First-principles data

Y3ThC4Cl4 [Cm] / r²SCAN+rVV10 / magnetic moment per atom 0.00 μB/atom
Ge2SiO6 [P-31m] / r²SCAN / magnetic moment per atom 0.00 μB/atom
KSm2Sb3Se8 [Pnma] / r²SCAN+rVV10 (remark: 4f moments left out) / magnetic moment per atom 0.00 μB/atom
CuAu-ordered CuInS2 [P-4m2] / r²SCAN / magnetic moment per atom 0.00 μB/atom
ordered LaGa0.5Al0.5O3 [R-3] / r²SCAN / magnetic moment per atom 0.00 μB/atom
weberite-type Ho3TaO7 / r²SCAN (remark: 4f moments left out) / magnetic moment per atom 0.00 μB/atom
ordered GaSe0.75S0.25 [P3m1] / vdW-DF-cx / magnetic moment per atom 0.00 μB/atom
TaO2(ClO2) [Pm] / r²SCAN+rVV10 / magnetic moment per atom 0.00 μB/atom
Sc(NH2)3 [P-1] / r²SCAN+D3 / magnetic moment per atom 0.00 μB/atom
BaPtSe [Cmcm] / HSE06 / magnetic moment per atom 0.00 μB/atom
Cs2SnI6 (cesium tin iodide) [Fm-3m] / optB86b-vdW / magnetic moment per atom 0.00 μB/atom
K2TiO3 (potassium titanium oxide) [Cmcm] / HSE06 / magnetic moment per atom 0.00 μB/atom
RuAs2O6 [P-31m] / r²SCAN / magnetic moment per atom 0.00 μB/atom
GeO2 [P-31m] / HSE06 / magnetic moment per atom 0.00 μB/atom
PON [Cc] / PBEsol / magnetic moment per atom 0.00 μB/atom
SrMgF4 [Cmcm] / r²SCAN / magnetic moment per atom 0.00 μB/atom
hemimorphite (Zn4Si2O7(OH)2·H2O) / r²SCAN+rVV10 / magnetic moment per atom 0.00 μB/atom
Cs3BO3 [Pbam] / r²SCAN / magnetic moment per atom 0.00 μB/atom
ZrSiP [Pnma] / PBEsol / magnetic moment per atom 0.00 μB/atom
SnF2 (tin fluoride) [I4mm] / r²SCAN / magnetic moment per atom 0.00 μB/atom
K2NbO3F [I4mm] / PBEsol / magnetic moment per atom 0.00 μB/atom
layered LiTiO2 / r²SCAN (remark: the magnetic order is undecided) / magnetic moment per atom 0.00 μB/atom
NaAlTe2 (sodium aluminum telluride) [Pna2_1] / r²SCAN+rVV10 / magnetic moment per atom 0.00 μB/atom
TlCrSn2Se6 [P-31m] / r²SCAN+rVV10 / magnetic moment per atom 0.00 μB/atom
NaHg [Cmmm] / r²SCAN / magnetic moment per atom 0.00 μB/atom
LiCu2B [Cmcm] / r²SCAN+rVV10 / magnetic moment per atom 0.00 μB/atom
AcCrS3 (actinium chromium sulfide) [R-3c] / r²SCAN+rVV10 / magnetic moment per atom 0.00 μB/atom
Li2PtAu intermetallic [P4/mmm] / PBEsol / magnetic moment per atom 0.00 μB/atom
LiSc2O3 (lithium scandium oxide) [P-3m1] / PBEsol / magnetic moment per atom 0.00 μB/atom
K2CrCl6 [I4/mmm] / r²SCAN+rVV10 (remark: the magnetic order is undecided) / magnetic moment per atom 0.00 μB/atom
RbC2H [P4/nmm] / r²SCAN+rVV10 / magnetic moment per atom 0.00 μB/atom
PO2 [Fdd2] / HSE06 / magnetic moment per atom 0.00 μB/atom